Calculated properties

formula  symmetry  functional  result
Ba5Ru2O10 (barium ruthenium oxide)  C222_1  r2SCAN  splitting between the top valence band and the next same-spin band 0.00 eV
RaFe2Se4 (radium iron selenide)  I4/m  r2SCAN+rVV10  splitting between the top valence band and the next same-spin band 0.28 eV
K3NiF6 (potassium nickel fluoride)  I4/m  r2SCAN+U  splitting between the top valence band and the next same-spin band 0.90 eV
Cs2MnS2 (cesium manganese sulfide)  Ibam  r2SCAN+rVV10  splitting between the top valence band and the next same-spin band 0.02 eV
SrMnOS  Cmc2_1  r2SCAN  splitting between the top valence band and the next same-spin band 0.00 eV
Rb4NpPu3O12 (rubidium neptunium plutonium oxide)  Immm  r2SCAN  splitting between the top valence band and the next same-spin band 0.08 eV
TlCu2PdCl8 (thallium copper palladium chloride)  P-1  r2SCAN+rVV10  splitting between the top valence band and the next same-spin band 0.15 eV
Pb2Ni(PO4)2  P21/c  r2SCAN+U  splitting between the top valence band and the next same-spin band 0.00 eV
RbZn2NpBr8 (rubidium zinc neptunium bromide)  R-3  r2SCAN+rVV10  splitting between the top valence band and the next same-spin band 0.07 eV; absolute energy difference between the majority- and minority-spin VBMs 0.93 eV
BaGdAgSe2S  Cmcm  r2SCAN+rVV10  splitting between the top valence band and the next same-spin band 0.04 eV
Na2VBr2Cl2  Cmmm  r2SCAN+U+rVV10  splitting between the top valence band and the next same-spin band 0.00 eV
CaMn3Br8 (calcium manganese bromide)  R-3m  r2SCAN+U+rVV10  splitting between the top valence band and the next same-spin band 0.00 eV